First-principles data

[r²SCAN+rVV10] ZnK2Cs2Sb2 (space group R-3m), element: Zn: electric field gradient V_zz at the Zn site = -14.63 10²¹ V/m², EFG asymmetry parameter η at Zn = 0.00, ⁶⁷Zn QCC = 43.16 MHz, highest ⁶⁷Zn NQR transition frequency ν_NQR = 12.95 MHz
[r²SCAN+rVV10] C15 Zn2Hf (space group Fd-3m): electric field gradient V_zz at the Zn site = 3.52 10²¹ V/m², EFG asymmetry parameter η at Zn = 0.00, highest ⁶⁷Zn NQR transition frequency ν_NQR = 3.12 MHz, ⁶⁷Zn QCC = 10.38 MHz
[r²SCAN+rVV10] Rb2K2ZnSb2 (space group R-3m), element: Zn: electric field gradient V_zz at the Zn site = -14.32 10²¹ V/m², EFG asymmetry parameter η at Zn = 0.00, ⁶⁷Zn QCC = 42.24 MHz, highest ⁶⁷Zn NQR transition frequency ν_NQR = 12.67 MHz
[GGA-PBEsol] AlZnIr2 (space group P4/mmm), element: Zn: electric field gradient V_zz at the Zn site = 0.48 10²¹ V/m², EFG asymmetry parameter η at Zn = 0.00, ⁶⁷Zn QCC = 1.41 MHz, highest ⁶⁷Zn NQR transition frequency ν_NQR = 0.42 MHz
[r²SCAN+rVV10] GaZn3Cs2Sb4 (space group C222): electric field gradient V_zz at the Zn site = -1.90 10²¹ V/m², EFG asymmetry parameter η at Zn = 0.65, highest ⁶⁷Zn NQR transition frequency ν_NQR = 1.57 MHz, ⁶⁷Zn QCC = 5.62 MHz